* bare Mo(110) slab, surface Mo atom (bonded to H and 10 Mo, and to Si of the adsorbate; level with the adsorbate-free surface's top heavy atom; one of 2 alike) beside the adsorbed product of the step SiH2Cl2 → SiH2Cl* + Cl*, adsorbate coverage of 0.89 per nm²: r2SCAN ΔSCF on r2SCAN+rVV10 geometries (remark: its lab check passed, but had no case like this; the product may have lower forms) core-level Mo 3d5/2 binding energy (from the Fermi level, calibrated to one measured line) 227.68 eV, core-level Mo 3d5/2 binding-energy shift (relative to the substrate's own line) -0.21 eV, initial-state part of the Mo 3d5/2 shift (relative to the substrate's own line) -0.18 eV, final-state (screening) part of the Mo 3d5/2 shift (relative to the substrate's own line) -0.03 eV
* α-cristobalite SiO2(101) with 4.9 single silanols per nm², N atom (in C2H9N2Si; bonded to H, N and Si) of the adsorbed product of the step O-SiMe2(NMe2)* + N2H4 → O-SiMe2(NHNH2)* + HNMe2 (earlier: SiMe2(NMe2)2 binds at O-H and loses NMe2 as HNMe2), coverage 0.61 per nm²: HSE06 ΔSCF on r2SCAN+rVV10 geometries (remark: not checked against measurements; the product may have lower forms) core-level N 1s binding-energy shift (relative to N bonded to 2 H and N in gaseous N2H4) -0.96 eV